At the r2SCAN+rVV10 level, a 6-atom zinc cluster on the bare (110) surface of rutile TiO<sub>2</sub> (adsorption only, no surface reaction) (remark: this method missed its lab check; depends on the slab's thickness; the flat form isn't level) shows a relative energy of the upright or heaped isomer with respect to the flat-lying isomer of 0.11 eV.
At the r2SCAN with half a core hole level, an O atom (neighbours Ga at 1.84 Å (which has 4 O), Ga at 1.85 Å (4 O), Zn at 1.98 Å (4 O)) in non-crystalline Ga-Zn oxide of metal composition Ga:Zn = 1:1 (pristine, quenched model 1, 1 eV broadening, energies calibrated against the measured ZnO peak) (remark: not checked against measurements; a learned potential made the glass) shows an oxygen K-edge photoabsorption cross section at peak 1 of 3 of 1.20 Mb, an O K-edge absorption cross section at the 2nd of 3 peaks of 1.01 Mb and a σ<sub>peak</sub> (O K-edge XAS, peak 3 of 3) of 0.55 Mb.